Relaxed structures from a DFT study of C on B's site next to S on N's site in BN (F-43m)

They can include metastable forms and reference structures, such as a clean host or a free molecule. Learned potentials proposed many of the starting structures, and made any amorphous part.

A periodic cell (B127CN127S, charge +1, net moment 1 μB), relaxed in DD-r2SCAN (22.4% exact exchange):
256
Lattice="-7.1836 7.1836 7.1836 7.1836 -7.1836 7.1836 7.1836 7.1836 -7.1836" pbc="T T T"
C 6.932 6.933 -6.933
N 8.021 6.254 -6.254
N 6.253 8.023 -6.254
B 7.157 5.342 -5.342
B 5.341 7.158 -5.342
N 4.481 4.482 -4.482
N 8.074 4.474 -4.474
N 6.27 6.271 -4.464
N 4.473 8.075 -4.474
B 3.588 3.589 -3.589
B 7.179 3.58 -3.579
B 10.764 3.598 -3.598
B 5.376 5.377 -3.573
B 8.972 5.385 -3.586
B 3.578 7.18 -3.579
B 7.175 7.176 -3.578
B 5.384 8.973 -3.586
B 3.597 10.766 -3.598
N 4.493 2.694 -2.693
N 8.079 2.689 -2.688
N 11.661 2.702 -2.701
N 2.692 4.494 -2.693
N 6.283 4.484 -2.685
N 9.871 4.493 -2.695
N 4.483 6.284 -2.685
N 8.078 6.285 -2.691
N 2.688 8.08 -2.688
N 6.284 8.079 -2.691
N 4.492 9.872 -2.695
N 2.701 11.662 -2.701
B 3.613 1.8 -1.799
B 7.183 1.793 -1.792
B 10.765 1.802 -1.801
B 1.799 3.614 -1.799
B 5.391 3.592 -1.79
B 8.975 3.592 -1.795
B 3.591 5.392 -1.79
B 7.182 5.386 -1.791
B 1.792 7.184 -1.792
B 5.385 7.183 -1.791
B 3.591 8.976 -1.795
B 1.801 10.766 -1.801
S 0.904 0.905 -0.905
N 4.493 0.898 -0.898
N 8.08 0.897 -0.897
N 11.669 0.897 -0.897
N 2.737 2.738 -0.89
N 6.286 2.693 -0.894
N 9.875 2.693 -0.898
N 0.897 4.494 -0.898
N 4.503 4.504 -0.893
N 8.081 4.489 -0.896
N 2.692 6.287 -0.894
N 6.288 6.289 -0.895
N 0.896 8.081 -0.897
N 4.488 8.082 -0.896
N 2.692 9.877 -0.898
N 0.896 11.67 -0.897
B 3.611 0 0
B 7.183 0.001 0
B 10.761 -0.007 0.008
B 5.394 1.799 0.005
B 8.976 1.794 0
B 12.555 1.794 -0.015
B -0.001 3.612 0
B 3.623 3.624 0.007
B 7.184 3.591 0.002
B 10.772 3.59 -0.004
B 1.798 5.395 0.005
B 5.395 5.396 0.003
B 8.979 5.386 -0.001
B 0 7.184 0
B 3.59 7.185 0.002
B 1.793 8.977 0
B 5.385 8.98 -0.001
B -0.008 10.762 0.008
B 3.589 10.773 -0.004
B 1.793 12.556 -0.015
B 1.921 1.922 0.108
N 4.49 -0.897 0.898
N 8.078 -0.895 0.895
N 11.647 -0.913 0.913
N 2.726 0.909 0.929
N 6.285 0.899 0.9
N 9.874 0.896 0.899
N 0.908 2.727 0.929
N 4.501 2.703 0.907
N 8.081 2.69 0.897
N 11.679 2.681 0.897
N -0.898 4.491 0.898
N 2.702 4.502 0.907
N 6.289 4.492 0.9
N 9.879 4.483 0.895
N 0.898 6.286 0.9
N 4.491 6.29 0.9
N -0.896 8.079 0.895
N 2.689 8.082 0.897
N 0.895 9.875 0.899
N 4.482 9.88 0.895
N -0.914 11.648 0.913
N 2.68 11.68 0.897
B 3.586 -1.792 1.792
B 7.18 -1.788 1.788
B 10.756 -1.807 1.807
B 1.793 0.016 1.812
B 5.391 0.003 1.799
B 8.974 -0.001 1.798
B 0.015 1.794 1.812
B 3.62 1.805 1.824
B 7.184 1.796 1.798
B 10.769 1.789 1.799
B -1.793 3.587 1.792
B 1.804 3.621 1.824
B 5.396 3.598 1.804
B 8.98 3.583 1.79
B 0.002 5.392 1.799
B 3.597 5.397 1.804
B 7.185 5.386 1.792
B -1.789 7.181 1.788
B 1.795 7.185 1.798
B 5.385 7.186 1.792
B -0.002 8.975 1.798
B 3.582 8.981 1.79
B -1.808 10.757 1.807
B 1.788 10.77 1.799
N 4.48 -2.688 2.688
N 8.076 -2.68 2.68
N 2.68 -0.896 2.687
N 6.283 -0.894 2.692
N 9.868 -0.899 2.7
N 0.896 0.897 2.698
N 4.498 0.901 2.706
N 8.079 0.898 2.695
N -0.897 2.681 2.687
N 2.701 2.702 2.706
N 6.288 2.697 2.701
N 9.878 2.688 2.691
N -2.689 4.481 2.688
N 0.9 4.499 2.706
N 4.495 4.496 2.703
N 8.084 4.479 2.685
N -0.895 6.284 2.692
N 2.696 6.289 2.701
N 6.286 6.287 2.693
N -2.681 8.077 2.68
N 0.897 8.08 2.695
N 4.477 8.085 2.685
N -0.9 9.869 2.7
N 2.687 9.879 2.691
B 7.176 -3.56 3.56
B 5.379 -1.787 3.586
B 8.973 -1.791 3.592
B 3.589 0.004 3.595
B 7.181 0.001 3.593
B 1.801 1.802 3.602
B 5.393 1.797 3.601
B 8.978 1.793 3.592
B 0.003 3.59 3.595
B 3.597 3.598 3.602
B 7.187 3.589 3.594
B -1.788 5.381 3.586
B 1.796 5.395 3.601
B 5.391 5.392 3.597
B 8.988 5.361 3.563
B -3.561 7.177 3.56
B 0 7.182 3.593
B 3.588 7.188 3.594
B -1.792 8.974 3.592
B 1.792 8.979 3.592
B 5.359 8.989 3.563
N 8.073 -4.446 4.446
N -4.447 8.074 4.446
N 6.276 -2.682 4.482
N 4.482 -0.894 4.487
N 8.078 -0.897 4.491
N 2.692 0.899 4.491
N 6.286 0.899 4.494
N 0.898 2.693 4.491
N 4.492 2.695 4.496
N 8.082 2.693 4.491
N -0.895 4.483 4.487
N 2.694 4.493 4.496
N 6.286 4.497 4.503
N -2.683 6.277 4.482
N 0.898 6.287 4.494
N 4.496 6.287 4.503
N 8.092 6.255 4.457
N -0.898 8.079 4.491
N 2.692 8.083 4.491
N 6.254 8.093 4.457
B 7.075 -5.262 5.262
B -5.263 7.076 5.262
B 5.359 -3.563 5.379
B 3.582 -1.789 5.387
B 7.178 -1.789 5.385
B 1.793 0.001 5.391
B 5.385 0.002 5.388
B 0 1.794 5.391
B 3.591 1.795 5.391
B 7.183 1.793 5.39
B -1.79 3.583 5.387
B 1.794 3.592 5.391
B 5.384 3.587 5.395
B -3.564 5.36 5.379
B 0.001 5.386 5.388
B 3.586 5.385 5.395
B 7.198 5.372 5.39
B -1.79 7.179 5.385
B 1.792 7.184 5.39
B 5.371 7.199 5.39
N 6.254 -4.457 6.275
N 4.477 -2.684 6.283
N 2.689 -0.896 6.286
N 6.283 -0.897 6.285
N 0.896 0.897 6.287
N 4.488 0.897 6.286
N -0.897 2.69 6.285
N 2.688 2.689 6.288
N 6.284 2.691 6.288
N -2.685 4.478 6.283
N 0.896 4.489 6.286
N 4.473 4.474 6.293
N -4.458 6.255 6.275
N -0.898 6.284 6.285
N 2.69 6.285 6.288
N 6.253 6.254 6.345
B 5.385 -1.792 7.181
B 0 0.001 7.184
B 3.59 -0.001 7.183
B 1.792 1.793 7.184
B 5.385 1.791 7.185
B -0.002 3.591 7.183
B 3.579 3.58 7.188
B 5.341 5.342 7.21
B -1.793 5.386 7.181
B 1.79 5.386 7.185
N 0.898 -0.9 8.081
N 4.491 -0.9 8.078
N -0.901 0.899 8.081
N 2.692 0.895 8.081
N 0.894 2.693 8.081
N 4.483 2.686 8.084
N -0.901 4.492 8.078
N 2.685 4.484 8.084
B 3.597 -1.803 8.971
B 1.798 -0.005 8.973
B -0.006 1.799 8.973
B 3.591 1.791 8.975
B -1.804 3.598 8.971
B 1.79 3.593 8.975
N 2.702 -0.907 9.866
N 0.897 0.898 9.873
N -0.908 2.703 9.866
N 2.692 2.694 9.873
B -0.001 0 10.756
B 1.799 1.8 10.754

A periodic cell (B127CN127S, charge +2), relaxed in r2SCAN:
256
Lattice="-7.2192 7.2192 7.2192 7.2192 -7.2192 7.2192 7.2192 7.2192 -7.2192" pbc="T T T"
B 7.196 5.406 -5.382
B 5.405 7.197 -5.382
N 4.5 4.501 -4.495
N 8.116 4.524 -4.518
N 6.313 6.314 -4.504
N 4.523 8.118 -4.518
B 3.599 3.6 -3.594
B 7.21 3.608 -3.603
B 5.403 5.404 -3.591
B 3.607 7.211 -3.603
N 4.506 2.701 -2.698
N 8.115 2.714 -2.71
N 2.7 4.507 -2.698
N 6.312 4.511 -2.703
N 4.51 6.313 -2.703
N 2.713 8.116 -2.71
B 3.613 1.804 -1.796
B 7.215 1.806 -1.804
B 10.791 1.842 -1.819
B 1.802 3.614 -1.796
B 5.411 3.607 -1.798
B 9.013 3.621 -1.808
B 3.606 5.412 -1.798
B 7.216 5.416 -1.8
B 1.805 7.216 -1.804
B 5.415 7.217 -1.8
B 3.62 9.014 -1.808
B 1.841 10.793 -1.819
N 0.906 0.907 -0.853
N 4.512 0.902 -0.898
N 8.119 0.904 -0.903
N 11.698 0.94 -0.912
N 2.707 2.708 -0.894
N 6.316 2.708 -0.9
N 9.914 2.72 -0.907
N 0.901 4.513 -0.898
N 4.511 4.512 -0.898
N 8.118 4.516 -0.903
N 2.706 6.317 -0.9
N 6.316 6.317 -0.901
N 0.903 8.121 -0.903
N 4.515 8.119 -0.903
N 2.719 9.915 -0.907
N 0.938 11.699 -0.912
B 3.625 0.005 0.006
B 7.217 0 0
B 10.799 0.003 0.003
B 1.839 1.84 0.033
B 5.418 1.806 0.003
B 9.016 1.808 -0.004
B 0.004 3.626 0.006
B 3.616 3.617 0.008
B 7.219 3.61 -0.001
B 1.805 5.42 0.003
B 5.415 5.416 0.001
B 3.609 7.22 -0.001
B 7.218 7.219 0
B 1.807 9.017 -0.004
B 0.002 10.8 0.003
C 0.103 0.104 0.105
N 0.906 -0.854 0.907
N 4.512 -0.899 0.902
N 8.119 -0.904 0.905
N 11.698 -0.912 0.94
N -0.855 0.907 0.907
N 2.719 0.914 0.914
N 6.318 0.901 0.902
N 9.924 0.901 0.902
N 0.912 2.72 0.914
N 4.516 2.712 0.907
N 8.123 2.705 0.899
N -0.9 4.513 0.902
N 2.71 4.518 0.907
N 6.319 4.513 0.903
N 0.9 6.319 0.902
N 4.512 6.32 0.903
N -0.905 8.121 0.905
N 2.704 8.124 0.899
N 0.9 9.925 0.902
N -0.913 11.699 0.94
B 3.613 -1.796 1.804
B 7.215 -1.804 1.807
B 10.791 -1.819 1.843
B 1.839 0.033 1.841
B 5.418 0.003 1.807
B 9.016 -0.004 1.809
B 0.031 1.84 1.841
B 3.625 1.817 1.818
B 7.222 1.799 1.799
B 10.831 1.8 1.801
B -1.797 3.614 1.804
B 1.816 3.627 1.818
B 5.42 3.611 1.803
B 9.032 3.602 1.794
B 0.001 5.42 1.807
B 3.61 5.421 1.803
B 7.225 5.411 1.795
B -1.806 7.216 1.807
B 1.797 7.223 1.799
B 5.41 7.226 1.795
B -0.005 9.017 1.809
B 3.601 9.033 1.794
B -1.821 10.793 1.843
B 1.799 10.832 1.801
N 4.506 -2.698 2.702
N 8.115 -2.71 2.714
N 2.707 -0.894 2.709
N 6.316 -0.901 2.708
N 9.914 -0.907 2.721
N 0.912 0.914 2.72
N 4.516 0.906 2.712
N 8.123 0.899 2.706
N -0.895 2.708 2.709
N 2.715 2.716 2.716
N 6.321 2.7 2.701
N 9.936 2.699 2.7
N -2.699 4.507 2.702
N 0.905 4.518 2.712
N 4.516 4.517 2.71
N 8.132 4.504 2.697
N -0.902 6.317 2.708
N 2.699 6.322 2.701
N 6.318 6.319 2.704
N -2.711 8.116 2.714
N 0.897 8.124 2.706
N 4.503 8.133 2.697
N -0.908 9.915 2.721
N 2.698 9.937 2.7
B 3.599 -3.594 3.6
B 7.21 -3.603 3.609
B 1.802 -1.796 3.615
B 5.411 -1.798 3.607
B 9.013 -1.808 3.622
B 0.004 0.005 3.626
B 3.616 0.007 3.618
B 7.219 -0.002 3.611
B -1.797 1.804 3.615
B 1.816 1.817 3.627
B 5.42 1.802 3.611
B 9.032 1.793 3.602
B -3.596 3.6 3.6
B 0.006 3.617 3.618
B 3.614 3.616 3.616
B 7.233 3.58 3.581
B -1.799 5.412 3.607
B 1.801 5.421 3.611
B 5.416 5.417 3.588
B -3.604 7.211 3.609
B -0.003 7.22 3.611
B 3.579 7.235 3.581
B -1.809 9.014 3.622
B 1.792 9.033 3.602
N 4.5 -4.496 4.502
N 8.116 -4.519 4.525
N 2.7 -2.698 4.508
N 6.312 -2.704 4.512
N 0.901 -0.899 4.514
N 4.511 -0.899 4.513
N 8.118 -0.903 4.517
N -0.9 0.902 4.514
N 2.71 0.906 4.518
N 6.319 0.902 4.513
N -2.699 2.701 4.508
N 0.905 2.712 4.518
N 4.516 2.709 4.517
N 8.132 2.696 4.505
N -4.497 4.501 4.502
N -0.9 4.512 4.513
N 2.708 4.517 4.517
N 6.328 4.489 4.489
N -2.705 6.313 4.512
N 0.901 6.32 4.513
N 4.487 6.329 4.489
N -4.52 8.118 4.525
N -0.905 8.119 4.517
N 2.695 8.133 4.505
B 7.365 5.283 5.283
B 5.281 7.366 5.283
B 7.196 -5.383 5.407
B 5.403 -3.591 5.405
B 3.606 -1.798 5.413
B 7.216 -1.8 5.417
B 1.805 0.003 5.42
B 5.415 0.001 5.416
B 0.001 1.806 5.42
B 3.61 1.802 5.422
B 7.225 1.795 5.411
B -1.799 3.607 5.413
B 1.801 3.611 5.422
B 5.416 3.587 5.418
B -3.593 5.404 5.405
B -0.001 5.416 5.416
B 3.586 5.417 5.418
B -5.384 7.197 5.407
B -1.802 7.217 5.417
B 1.793 7.226 5.411
N 6.313 -4.505 6.315
N 4.51 -2.704 6.314
N 2.706 -0.901 6.317
N 6.316 -0.901 6.317
N 0.9 0.901 6.319
N 4.512 0.902 6.32
N -0.902 2.708 6.317
N 2.699 2.7 6.323
N 6.318 2.704 6.32
N -2.705 4.511 6.314
N 0.901 4.513 6.32
N 4.487 4.489 6.33
N -4.506 6.314 6.315
N -0.902 6.317 6.317
N 2.703 6.319 6.32
S 6.32 6.321 6.322
B 5.405 -5.383 7.198
B 3.607 -3.603 7.212
B 1.805 -1.804 7.216
B 5.415 -1.8 7.217
B 3.609 -0.002 7.22
B 7.218 -0.001 7.219
B -1.806 1.807 7.216
B 1.797 1.799 7.223
B 5.41 1.795 7.226
B -3.604 3.608 7.212
B -0.003 3.61 7.22
B 3.579 3.58 7.235
B -5.384 5.406 7.198
B -1.802 5.416 7.217
B 1.793 5.411 7.226
B 5.281 5.283 7.366
N 4.523 -4.519 8.118
N 2.713 -2.71 8.117
N 0.903 -0.904 8.121
N 4.515 -0.903 8.119
N -0.905 0.904 8.121
N 2.704 0.899 8.124
N -2.711 2.714 8.117
N 0.897 2.705 8.124
N 4.503 2.696 8.133
N -4.52 4.524 8.118
N -0.905 4.516 8.119
N 2.695 4.504 8.133
B 3.62 -1.808 9.015
B 1.807 -0.004 9.018
B -0.005 1.808 9.018
B 3.601 1.793 9.034
B -1.809 3.621 9.015
B 1.792 3.602 9.034
N 2.719 -0.907 9.916
N 0.9 0.901 9.926
N -0.908 2.72 9.916
N 2.698 2.699 9.937
B 1.841 -1.819 10.793
B 0.002 0.003 10.8
B -1.821 1.842 10.793
B 1.799 1.8 10.833
N 0.938 -0.912 11.699
N -0.913 0.94 11.699

A periodic cell (B127CN127S, charge +1, net moment 1 μB), relaxed in r2SCAN:
256
Lattice="-7.2192 7.2192 7.2192 7.2192 -7.2192 7.2192 7.2192 7.2192 -7.2192" pbc="T T T"
C 6.972 6.973 -6.973
N 8.063 6.284 -6.284
N 6.284 8.063 -6.284
B 7.192 5.369 -5.369
B 5.369 7.192 -5.369
N 4.504 4.504 -4.504
N 8.114 4.497 -4.496
N 6.301 6.302 -4.486
N 4.496 8.114 -4.496
B 3.607 3.607 -3.607
B 7.215 3.597 -3.597
B 10.818 3.616 -3.616
B 5.403 5.404 -3.591
B 9.016 5.412 -3.604
B 3.597 7.215 -3.597
B 7.211 7.212 -3.596
B 5.411 9.017 -3.604
B 3.615 10.819 -3.616
N 4.516 2.707 -2.706
N 8.12 2.702 -2.702
N 11.719 2.715 -2.715
N 2.706 4.516 -2.706
N 6.315 4.506 -2.699
N 9.92 4.515 -2.709
N 4.506 6.315 -2.699
N 8.119 6.316 -2.705
N 2.702 8.12 -2.702
N 6.315 8.119 -2.705
N 4.515 9.921 -2.709
N 2.715 11.719 -2.715
B 3.631 1.808 -1.808
B 7.219 1.802 -1.802
B 10.819 1.811 -1.81
B 1.808 3.632 -1.808
B 5.419 3.61 -1.799
B 9.02 3.61 -1.804
B 3.61 5.419 -1.799
B 7.218 5.413 -1.8
B 1.801 7.22 -1.802
B 5.412 7.218 -1.8
B 3.609 9.021 -1.804
B 1.81 10.819 -1.81
S 0.909 0.909 -0.909
N 4.516 0.902 -0.902
N 8.121 0.901 -0.901
N 11.727 0.902 -0.902
N 6.318 2.706 -0.899
N 9.925 2.706 -0.903
N 2.75 2.751 -0.894
N 0.902 4.517 -0.902
N 4.525 4.526 -0.898
N 8.121 4.511 -0.901
N 2.706 6.318 -0.899
N 6.319 6.32 -0.9
N 0.901 8.121 -0.901
N 4.51 8.122 -0.901
N 2.706 9.925 -0.903
N 0.902 11.727 -0.902
B 3.629 0 0
B 7.219 0.001 -0.001
B 10.815 -0.008 0.008
B 5.421 1.808 0.005
B 9.021 1.803 0
B 12.617 1.804 -0.016
B -0.001 3.63 0
B 3.641 3.641 0.007
B 7.22 3.609 0.002
B 10.826 3.608 -0.004
B 1.808 5.422 0.005
B 5.422 5.422 0.003
B 9.024 5.412 -0.001
B 0 7.22 -0.001
B 3.609 7.221 0.002
B 1.802 9.021 0
B 5.412 9.024 -0.001
B -0.008 10.815 0.008
B 3.608 10.826 -0.004
B 1.803 12.617 -0.016
B 1.93 1.93 0.108
N 4.513 -0.901 0.902
N 8.119 -0.899 0.9
N 11.705 -0.918 0.918
N 2.74 0.914 0.934
N 6.317 0.904 0.904
N 9.923 0.9 0.904
N 0.913 2.741 0.934
N 4.524 2.716 0.912
N 8.122 2.704 0.901
N 11.738 2.695 0.901
N -0.902 4.513 0.902
N 2.716 4.525 0.912
N 6.321 4.515 0.905
N 9.929 4.506 0.899
N 0.903 6.318 0.904
N 4.514 6.321 0.905
N -0.9 8.119 0.9
N 2.703 8.122 0.901
N 0.9 9.924 0.904
N 4.505 9.929 0.899
N -0.918 11.706 0.918
N 2.694 11.738 0.901
B 3.604 -1.801 1.801
B 7.216 -1.797 1.797
B 10.81 -1.815 1.816
B 1.803 0.016 1.821
B 5.418 0.003 1.807
B 9.019 -0.001 1.807
B 0.015 1.804 1.821
B 3.638 1.815 1.832
B 7.22 1.805 1.807
B 10.823 1.798 1.807
B -1.801 3.605 1.801
B 1.814 3.639 1.832
B 5.423 3.616 1.812
B 9.025 3.601 1.798
B 0.002 5.419 1.807
B 3.615 5.424 1.812
B 7.222 5.412 1.801
B -1.797 7.217 1.797
B 1.805 7.221 1.807
B 5.412 7.222 1.801
B -0.001 9.019 1.807
B 3.6 9.026 1.798
B -1.816 10.81 1.816
B 1.797 10.824 1.808
N 4.503 -2.701 2.701
N 8.117 -2.693 2.694
N 2.694 -0.901 2.701
N 6.314 -0.898 2.705
N 9.918 -0.904 2.713
N 0.902 0.902 2.711
N 4.521 0.906 2.719
N 8.12 0.902 2.708
N -0.901 2.695 2.701
N 2.715 2.715 2.719
N 6.32 2.71 2.714
N 9.928 2.701 2.704
N -2.702 4.503 2.701
N 0.905 4.522 2.719
N 4.518 4.518 2.716
N 8.124 4.501 2.698
N -0.899 6.315 2.705
N 2.71 6.321 2.714
N 6.317 6.318 2.706
N -2.694 8.117 2.694
N 0.902 8.121 2.708
N 4.5 8.125 2.698
N -0.905 9.918 2.713
N 2.701 9.928 2.704
B 7.212 -3.578 3.578
B 5.407 -1.796 3.603
B 9.018 -1.8 3.609
B 3.608 0.005 3.613
B 7.217 0.002 3.61
B 1.81 1.811 3.62
B 5.421 1.806 3.619
B 9.023 1.801 3.61
B 0.004 3.608 3.613
B 3.615 3.616 3.62
B 7.223 3.607 3.611
B -1.796 5.407 3.603
B 1.806 5.421 3.619
B 5.418 5.418 3.615
B 9.033 5.387 3.581
B -3.578 7.212 3.578
B 0.001 7.218 3.61
B 3.606 7.224 3.611
B -1.801 9.018 3.609
B 1.801 9.024 3.61
B 5.387 9.034 3.581
N 8.113 -4.468 4.469
N 6.307 -2.695 4.503
N 4.505 -0.898 4.509
N 8.118 -0.901 4.513
N 2.706 0.903 4.513
N 6.318 0.903 4.516
N 0.903 2.706 4.513
N 4.515 2.709 4.518
N 8.122 2.706 4.513
N -0.899 4.506 4.509
N 2.708 4.515 4.518
N 6.318 4.519 4.525
N -2.695 6.308 4.503
N 0.903 6.319 4.516
N 4.518 6.318 4.525
N 8.133 6.285 4.479
N -4.469 8.113 4.469
N -0.902 8.118 4.513
N 2.706 8.123 4.513
N 6.285 8.133 4.479
B 7.111 -5.289 5.289
B -5.29 7.112 5.289
B 5.387 -3.58 5.405
B 3.6 -1.798 5.413
B 7.214 -1.797 5.411
B 1.802 0.001 5.417
B 5.412 0.002 5.414
B 0 1.803 5.417
B 3.609 1.804 5.418
B 7.219 1.802 5.417
B -1.798 3.601 5.413
B 1.804 3.61 5.418
B 5.411 3.604 5.422
B -3.581 5.387 5.405
B 0.001 5.412 5.414
B 3.604 5.412 5.422
B 7.235 5.398 5.416
B -1.798 7.214 5.411
B 1.802 7.22 5.417
B 5.398 7.235 5.416
N 6.285 -4.479 6.305
N 4.5 -2.697 6.314
N 2.703 -0.901 6.316
N 6.315 -0.902 6.316
N 0.901 0.901 6.317
N 4.51 0.901 6.317
N -0.901 2.704 6.316
N 2.702 2.702 6.319
N 6.315 2.705 6.319
N -2.698 4.501 6.314
N 0.901 4.511 6.317
N 4.496 4.497 6.324
N -4.479 6.285 6.305
N -0.902 6.315 6.316
N 2.704 6.316 6.319
N 6.284 6.284 6.375
B 5.412 -1.801 7.216
B 0 0.001 7.219
B 3.609 -0.001 7.218
B 1.801 1.802 7.219
B 5.412 1.8 7.22
B -0.002 3.609 7.218
B 3.597 3.597 7.223
B -1.801 5.412 7.216
B 1.8 5.413 7.22
B 5.369 5.369 7.246
N 0.903 -0.904 8.121
N 4.514 -0.905 8.117
N -0.904 0.904 8.121
N 2.706 0.899 8.12
N 0.899 2.706 8.12
N 4.506 2.699 8.124
N -0.905 4.515 8.117
N 2.699 4.506 8.124
B 3.615 -1.812 9.015
B 1.808 -0.005 9.017
B -0.005 1.808 9.017
B 3.61 1.799 9.019
B -1.813 3.616 9.015
B 1.799 3.61 9.019
N 2.716 -0.912 9.914
N 0.902 0.902 9.922
N -0.912 2.716 9.914
N 2.706 2.707 9.922
B -0.001 0 10.809
B 1.808 1.808 10.807
